Calculated properties

wurtzite BeO [P63mc], vacancy of O next to interstitial H, charge -3, atom: O with 3 Be at 1.52 to 1.57 Å, 2.1 Å from the defect; HSE06 ΔSCF on r²SCAN geometries (remark: such values missed their lab check); O 1s core-electron binding energy shift (ΔCEBE) relative to the pristine lattice -3.39 eV